Formula  Symmetry  Functional  Remark  Energy relative to the composition-weighted average of SnGe2SiO8 and SnHf2SiO8 in their P2 forms [meV/atom]
SnHfGeSiO8  P2  RPBE  doubtful: it includes the strain energy of another functional's geometry  37.68